Relaxed structures from a DFT study of S on C's site at the 30° Shockley partial in C (Fd-3m)

They can include metastable forms and reference structures, such as a clean host or a free molecule. Learned potentials proposed many of the starting structures, and made any amorphous part.

The defect in the dipole's cell (C575S), relaxed in r2SCAN:
576
Lattice="13.4648 -12.3769 0.6472 12.7765 12.3769 -0.4994 0 0 10.0687" pbc="T T T"
C 7.862 4.357 -0.155
C 7.863 5.92 -0.17
C 10.815 3.853 -0.054
C 16.618 4.381 -0.08
C 12.257 5.908 -0.053
C 16.604 5.912 -0.092
C 9.332 6.431 -0.106
C 13.709 6.42 -0.051
C 18.043 6.432 -0.136
C 9.343 7.983 -0.089
C 9.402 1.789 -0.018
C 13.777 1.8 0.014
C 10.849 2.313 -0.013
C 15.212 2.319 -0.011
C 15.18 3.858 -0.046
C 12.268 4.367 -0.043
C 13.717 7.959 -0.038
C 10.817 8.485 -0.043
C 15.167 8.468 -0.048
C 10.855 10.028 0.004
C 15.191 10.006 -0.012
C 12.328 10.54 0.026
C 8.113 -0.286 0.136
C 12.398 -0.258 0.093
C 9.505 0.248 0.083
C 13.832 0.257 0.071
C 11.016 -2.313 0.17
C 8.135 -1.846 0.208
C 16.847 -1.787 0.176
C 18.386 -4.36 0.318
C 6.725 -3.938 0.307
C 6.728 -2.451 0.301
C 5.271 -4.428 0.369
C 19.859 -3.829 0.385
C 19.857 -2.253 0.364
C 3.848 -1.862 0.464
C 21.377 -1.771 0.604
C 3.884 -0.284 0.556
C 2.505 0.245 0.618
C 2.633 1.81 0.737
C 25.879 -0.272 0.751
C 24.459 0.261 0.789
C 4.134 2.314 0.804
C 21.503 -0.22 0.865
C 4.168 3.861 0.867
C 21.665 2.386 0.982
C 21.674 3.91 0.995
C 5.649 4.358 0.982
C 20.229 1.902 1.108
C 8.61 3.845 1.143
C 18.781 4.41 1.102
C 18.767 5.931 1.095
C 7.127 6.446 1.05
C 6.023 -0.435 1.2
C 7.184 1.748 1.158
C 15.949 1.808 1.248
C 8.639 2.299 1.192
C 17.375 2.338 1.199
C 13.003 3.853 1.226
C 17.348 3.875 1.165
C 10.072 4.366 1.182
C 14.449 4.369 1.214
C 10.065 5.914 1.171
C 14.436 5.906 1.203
C 11.527 6.424 1.2
C 15.881 6.42 1.181
C 11.538 7.967 1.217
C 15.885 7.952 1.191
C 13 8.476 1.232
C 14.579 -0.258 1.339
C 18.892 -0.209 1.314
C 11.657 0.253 1.34
C 16.01 0.265 1.309
C 11.594 1.796 1.271
C 13.037 2.313 1.261
C 13.035 10.017 1.272
C 14.493 10.53 1.274
C 11.748 -10.548 1.368
C 13.207 -10.038 1.369
C 13.237 -8.491 1.411
C 14.702 -7.978 1.448
C 11.782 -5.915 1.448
C 13.198 -2.319 1.42
C 10.281 -1.806 1.423
C 14.643 -1.802 1.409
C 10.224 -0.265 1.366
C 7.343 0.207 1.353
C 10.34 -7.962 1.453
C 10.33 -6.428 1.465
C 14.707 -6.434 1.486
C 7.431 -5.935 1.545
C 16.178 -5.921 1.513
C 7.436 -4.414 1.549
C 11.777 -4.372 1.456
C 16.168 -4.373 1.501
C 8.87 -3.875 1.491
C 13.229 -3.862 1.456
C 17.634 -3.85 1.537
C 8.852 -2.338 1.464
C 17.601 -2.302 1.485
C 6.004 -1.907 1.548
C 19.058 -1.752 1.513
C 20.213 0.43 1.459
C 19.125 -6.451 1.627
C 20.599 -4.364 1.692
C 4.551 -3.917 1.653
C 4.569 -2.394 1.669
C 22.081 -3.869 1.802
C 4.737 0.212 1.792
C 22.112 -2.324 1.858
C 23.613 -1.824 1.917
C 1.786 -0.282 1.855
C 0.369 0.241 1.882
C 23.737 -0.262 2.03
C 22.355 0.273 2.096
C 4.868 1.764 2.06
C 22.387 1.849 2.184
C 6.388 2.248 2.307
C 6.39 3.824 2.291
C 19.495 3.934 2.345
C 20.946 4.422 2.277
C 7.861 5.92 2.346
C 19.501 2.447 2.356
C 7.862 4.356 2.361
C 16.621 4.379 2.437
C 16.607 5.912 2.427
C 9.33 6.431 2.411
C 18.048 6.431 2.382
C 9.342 7.984 2.429
C 18.122 0.285 2.532
C 9.394 1.785 2.5
C 13.779 1.798 2.531
C 18.095 1.846 2.457
C 10.846 2.309 2.505
C 15.214 2.318 2.506
C 10.813 3.852 2.464
C 15.182 3.857 2.472
C 12.267 4.367 2.474
C 12.257 5.908 2.464
C 13.71 6.42 2.466
C 13.719 7.96 2.48
C 10.816 8.486 2.476
C 15.172 8.47 2.47
C 10.852 10.028 2.524
C 15.205 10.01 2.504
C 12.325 10.539 2.547
C 13.922 -10.581 2.604
C 15.393 -10.048 2.646
C 12.405 -0.263 2.609
C 16.73 -0.245 2.593
C 9.466 0.245 2.611
C 13.838 0.254 2.587
C 11.046 -10.025 2.653
C 11.061 -8.486 2.686
C 15.436 -8.501 2.702
C 12.512 -7.987 2.674
C 12.494 -6.437 2.697
C 9.565 -5.919 2.721
C 9.591 -4.382 2.734
C 13.964 -4.383 2.731
C 11.033 -3.853 2.706
C 15.424 -3.864 2.739
C 11.015 -2.318 2.68
C 15.388 -2.32 2.694
C 8.112 -1.83 2.728
C 12.457 -1.809 2.665
C 16.836 -1.791 2.696
C 8.021 -0.297 2.663
C 16.909 -7.993 2.758
C 8.147 -6.437 2.772
C 16.924 -6.44 2.784
C 13.966 -5.92 2.753
C 18.392 -5.926 2.849
C 18.386 -4.362 2.833
C 6.706 -3.897 2.828
C 6.695 -2.351 2.822
C 5.27 -4.42 2.887
C 19.861 -3.833 2.899
C 19.864 -2.265 2.878
C 3.884 -1.862 2.979
C 21.398 -1.782 3.109
C 3.99 -0.305 3.062
C 2.553 0.238 3.118
C 20.27 0.426 3.17
C 2.647 1.802 3.248
C 25.87 -0.275 3.279
C 21.582 -0.227 3.316
C 24.448 0.256 3.314
C 4.14 2.305 3.317
C 4.174 3.857 3.382
C 20.254 1.898 3.532
C 21.674 2.39 3.479
C 21.677 3.908 3.505
C 5.652 4.356 3.498
C 18.784 4.411 3.631
C 18.772 5.932 3.625
C 7.127 6.446 3.568
C 7.162 1.74 3.685
C 8.633 2.292 3.71
C 17.375 2.338 3.722
C 8.606 3.842 3.661
C 13.004 3.853 3.742
C 17.349 3.876 3.69
C 10.071 4.364 3.699
C 14.449 4.368 3.73
C 10.063 5.912 3.687
C 14.436 5.905 3.72
C 11.527 6.423 3.717
C 15.881 6.419 3.699
C 15.884 7.95 3.71
C 11.538 7.966 3.733
C 13.001 8.476 3.748
C 18.97 -0.208 3.763
C 11.661 0.253 3.848
C 16.003 0.262 3.836
C 11.596 1.796 3.785
C 15.948 1.808 3.771
C 13.038 2.312 3.777
C 13.037 10.017 3.788
C 14.496 10.531 3.788
C 11.751 -10.562 3.881
C 13.226 -10.076 3.861
C 13.268 -8.557 3.888
C 11.635 -5.903 3.873
C 13.195 -2.33 3.941
C 10.282 -1.807 3.933
C 14.641 -1.808 3.93
C 10.231 -0.265 3.872
C 14.574 -0.261 3.864
C 7.269 0.204 3.937
C 10.337 -7.968 3.958
C 14.724 -7.996 3.962
C 10.268 -6.429 3.953
C 14.747 -6.442 4.007
C 16.203 -5.925 4.029
C 11.748 -4.368 3.962
C 16.178 -4.372 4.019
C 8.87 -3.875 4.003
C 13.226 -3.888 3.98
C 8.854 -2.338 3.976
C 17.611 -2.295 4
C 19.081 -1.743 4.02
C 19.128 -6.453 4.144
C 7.44 -5.934 4.06
C 7.438 -4.414 4.058
C 17.642 -3.847 4.053
C 20.599 -4.363 4.21
C 4.548 -3.921 4.176
C 4.559 -2.401 4.205
C 5.979 -1.904 4.159
C 22.078 -3.866 4.322
C 22.107 -2.316 4.381
C 23.602 -1.819 4.441
C 1.797 -0.281 4.364
C 0.379 0.245 4.396
C 4.658 0.218 4.376
C 5.969 -0.433 4.524
C 23.692 -0.256 4.566
C 22.251 0.292 4.626
C 4.847 1.773 4.589
C 22.355 1.847 4.703
C 6.381 2.259 4.828
C 6.388 3.827 4.81
C 20.96 4.418 4.797
C 19.538 2.35 4.87
C 19.521 3.895 4.86
C 7.862 4.357 4.879
C 7.862 5.919 4.863
C 16.606 5.912 4.945
C 9.331 6.431 4.927
C 18.048 6.432 4.901
C 9.343 7.983 4.945
C 18.216 0.297 5.038
C 9.402 1.786 5.014
C 13.777 1.799 5.048
C 18.12 1.83 4.97
C 10.849 2.311 5.02
C 15.212 2.319 5.023
C 10.814 3.853 4.98
C 15.18 3.858 4.989
C 12.268 4.367 4.991
C 16.619 4.381 4.955
C 12.256 5.908 4.981
C 13.71 6.419 4.984
C 13.717 7.959 4.997
C 10.817 8.486 4.992
C 15.167 8.468 4.988
C 10.856 10.028 5.04
C 15.191 10.006 5.024
C 13.928 -10.572 5.125
C 12.571 -8.131 5.117
C 12.398 -0.261 5.125
C 16.772 -0.244 5.097
C 9.506 0.243 5.114
C 13.832 0.256 5.104
C 12.329 10.541 5.062
C 11.035 -10.038 5.168
C 15.399 -10.05 5.164
C 11.071 -8.503 5.189
C 15.444 -8.506 5.221
S 12.529 -6.422 5.232
C 11.031 -3.843 5.236
C 11.012 -2.312 5.2
C 15.401 -2.31 5.212
C 8.136 -1.848 5.241
C 12.456 -1.804 5.182
C 16.851 -1.784 5.211
C 8.113 -0.288 5.169
C 16.917 -7.996 5.279
C 8.166 -6.431 5.306
C 16.938 -6.441 5.31
C 9.599 -5.902 5.261
C 14.161 -5.91 5.333
C 9.595 -4.372 5.259
C 13.999 -4.369 5.262
C 6.728 -3.939 5.343
C 15.447 -3.849 5.262
C 6.729 -2.452 5.336
C 18.398 -5.927 5.37
C 5.274 -4.429 5.405
C 18.389 -4.361 5.353
C 19.86 -3.829 5.419
C 19.858 -2.252 5.399
C 3.849 -1.862 5.499
C 21.378 -1.771 5.639
C 3.885 -0.285 5.592
C 2.505 0.245 5.655
C 25.88 -0.27 5.789
C 24.461 0.262 5.824
C 2.634 1.808 5.774
C 4.136 2.313 5.841
C 21.505 -0.218 5.9
C 4.173 3.86 5.905
C 21.674 2.393 6.015
C 21.692 3.921 6.026
C 5.654 4.357 6.02
C 20.234 1.908 6.142
C 18.786 4.413 6.138
C 18.776 5.932 6.136
C 7.13 6.446 6.087
C 6.024 -0.435 6.236
C 7.184 1.747 6.192
C 8.64 2.298 6.225
C 17.378 2.34 6.234
C 8.61 3.845 6.178
C 17.351 3.877 6.201
C 10.072 4.366 6.216
C 14.449 4.369 6.248
C 10.064 5.914 6.205
C 14.436 5.906 6.237
C 11.527 6.424 6.234
C 15.882 6.42 6.216
C 15.886 7.952 6.226
C 18.896 -0.205 6.348
C 16.013 0.269 6.343
C 11.594 1.797 6.304
C 15.951 1.811 6.283
C 13.038 2.313 6.295
C 13.004 3.854 6.259
C 11.538 7.968 6.251
C 13 8.477 6.267
C 13.034 10.02 6.308
C 14.491 10.533 6.31
C 11.753 -10.547 6.403
C 13.22 -10.047 6.406
C 13.262 -8.51 6.438
C 14.649 -1.794 6.444
C 10.224 -0.263 6.4
C 14.582 -0.253 6.373
C 7.344 0.206 6.387
C 11.658 0.255 6.373
C 14.732 -7.986 6.483
C 10.374 -7.94 6.483
C 10.335 -6.391 6.52
C 16.192 -4.369 6.545
C 11.763 -4.291 6.53
C 8.874 -3.869 6.533
C 13.241 -3.84 6.504
C 8.853 -2.334 6.502
C 13.205 -2.306 6.456
C 17.608 -2.298 6.521
C 10.28 -1.801 6.46
C 19.062 -1.748 6.548
C 20.217 0.434 6.493
C 14.796 -6.434 6.558
C 7.445 -5.931 6.59
C 16.236 -5.924 6.578
C 11.739 -5.759 6.598
C 7.441 -4.411 6.589
C 17.646 -3.846 6.575
C 6.005 -1.907 6.583
C 19.132 -6.452 6.666
C 20.601 -4.364 6.727
C 4.552 -3.917 6.688
C 4.569 -2.394 6.704
C 22.082 -3.869 6.837
C 4.737 0.212 6.828
C 22.113 -2.322 6.893
C 1.784 -0.276 6.894
C 0.366 0.252 6.928
C 23.613 -1.821 6.952
C 23.739 -0.256 7.066
C 22.359 0.278 7.13
C 4.868 1.763 7.096
C 22.393 1.859 7.219
C 6.389 2.248 7.342
C 6.391 3.824 7.327
C 20.962 4.431 7.315
C 19.506 2.453 7.39
C 19.504 3.939 7.38
C 7.863 4.356 7.397
C 7.863 5.92 7.382
C 9.331 6.431 7.446
C 18.051 6.432 7.418
C 9.394 1.786 7.535
C 18.098 1.85 7.491
C 10.846 2.31 7.539
C 15.216 2.32 7.54
C 10.813 3.852 7.498
C 15.183 3.859 7.506
C 12.267 4.367 7.508
C 16.622 4.38 7.471
C 12.256 5.908 7.498
C 16.608 5.913 7.461
C 13.71 6.42 7.5
C 9.342 7.985 7.463
C 13.719 7.961 7.514
C 10.816 8.487 7.511
C 15.172 8.471 7.504
C 15.203 10.012 7.538
C 12.406 -0.254 7.643
C 16.733 -0.241 7.627
C 9.466 0.247 7.646
C 13.84 0.261 7.621
C 18.126 0.289 7.566
C 13.78 1.802 7.565
C 10.852 10.031 7.559
C 12.324 10.543 7.583
C 13.918 -10.559 7.656
C 11.053 -10.01 7.689
C 15.393 -10.042 7.688
C 11.077 -8.464 7.721
C 15.437 -8.5 7.744
C 12.522 -7.948 7.698
C 11.013 -2.291 7.734
C 15.396 -2.311 7.729
C 12.46 -1.791 7.702
C 16.842 -1.785 7.731
C 8.021 -0.295 7.698
C 16.915 -7.992 7.799
C 8.174 -6.429 7.825
C 12.528 -6.391 7.765
C 16.947 -6.436 7.835
C 9.611 -5.899 7.788
C 14.001 -5.899 7.777
C 9.605 -4.363 7.784
C 13.98 -4.36 7.766
C 15.437 -3.852 7.775
C 11.037 -3.805 7.774
C 8.113 -1.827 7.765
C 18.406 -5.926 7.896
C 5.271 -4.419 7.923
C 18.395 -4.36 7.873
C 6.709 -3.895 7.865
C 19.865 -3.831 7.937
C 6.696 -2.35 7.858
C 19.867 -2.263 7.913
C 3.883 -1.86 8.014
C 21.4 -1.779 8.144
C 3.989 -0.304 8.097
C 2.552 0.242 8.154
C 20.273 0.431 8.205
C 25.868 -0.266 8.318
C 21.585 -0.222 8.35
C 2.644 1.806 8.286
C 24.448 0.267 8.352
C 4.139 2.307 8.353
C 4.172 3.858 8.419
C 21.679 2.399 8.514
C 21.687 3.919 8.542
C 5.653 4.357 8.536
C 20.258 1.903 8.566
C 7.13 6.446 8.607
C 7.162 1.741 8.719
C 8.633 2.293 8.745
C 8.607 3.842 8.696
C 17.35 3.877 8.723
C 10.072 4.364 8.734
C 18.785 4.413 8.664
C 10.064 5.912 8.722
C 18.774 5.933 8.659
C 15.879 6.419 8.732
C 15.883 7.95 8.743
C 18.972 -0.205 8.798
C 11.596 1.799 8.821
C 15.949 1.811 8.805
C 13.038 2.314 8.812
C 17.376 2.34 8.756
C 13.004 3.854 8.776
C 14.449 4.369 8.764
C 14.435 5.906 8.754
C 11.527 6.423 8.751
C 11.539 7.967 8.767
C 13.001 8.476 8.782
C 13.036 10.018 8.821
C 14.494 10.534 8.822
C 11.747 -10.539 8.925
C 13.205 -10.025 8.924
C 10.229 -0.257 8.912
C 14.577 -0.254 8.898
C 11.661 0.258 8.884
C 16.005 0.266 8.87
C 13.24 -8.476 8.961
C 14.706 -7.972 8.997
C 10.353 -7.949 9.005
C 10.348 -6.416 9.025
C 14.72 -6.425 9.035
C 11.798 -5.894 9.023
C 11.782 -4.352 9.018
C 8.876 -3.87 9.044
C 13.235 -3.848 9.01
C 8.855 -2.332 9.015
C 13.2 -2.31 8.973
C 17.612 -2.293 9.035
C 10.281 -1.792 8.977
C 14.645 -1.797 8.963
C 7.269 0.206 8.972
C 7.445 -5.932 9.097
C 16.19 -5.916 9.066
C 7.441 -4.411 9.095
C 16.178 -4.367 9.054
C 17.644 -3.845 9.089
C 19.083 -1.742 9.056
C 19.132 -6.451 9.183
C 20.601 -4.362 9.246
C 4.547 -3.92 9.21
C 4.559 -2.4 9.239
C 5.979 -1.903 9.193
C 22.079 -3.866 9.357
C 22.108 -2.314 9.415
C 1.794 -0.276 9.398
C 4.658 0.219 9.411
C 0.374 0.254 9.43
C 23.602 -1.817 9.475
C 5.968 -0.432 9.558
C 23.692 -0.252 9.601
C 4.846 1.773 9.624
C 22.252 0.297 9.661
C 22.355 1.854 9.739
C 6.387 3.827 9.844
C 20.956 4.417 9.83
C 6.381 2.26 9.862
C 19.536 2.349 9.903
C 19.518 3.894 9.893
C 18.119 1.83 10.003
C 16.77 -0.245 10.131
C 18.215 0.296 10.073
C 13.917 -10.552 10.165
C 11.035 -10.02 10.21
C 15.391 -10.04 10.2
C 11.062 -8.477 10.244
C 12.517 -7.966 10.234
C 15.394 -2.313 10.244
C 12.456 -1.8 10.218
C 15.427 -8.494 10.255
C 16.904 -7.991 10.311
C 8.168 -6.434 10.335
C 12.521 -6.422 10.266
C 16.916 -6.437 10.339
C 9.613 -5.914 10.294
C 13.981 -5.913 10.287
C 9.604 -4.378 10.293
C 13.971 -4.37 10.278
C 11.047 -3.853 10.27
C 15.429 -3.856 10.288
C 18.389 -5.925 10.404
